Simulation summary

Cl at the Σ9 (221)[1-10] symmetric tilt grain boundary in bcc W, one solute atom per 0.90 nm² by r²SCAN (remark: this method missed its lab check) => segregation energy from a substitutional site in bulk W (negative if bound) (most stable site) -3.49 eV